Simulation summary

[DFT-LDA] TaCoRh (C2/m): density of states within about 0.2 eV of the Fermi level = 0.736 states/eV per atom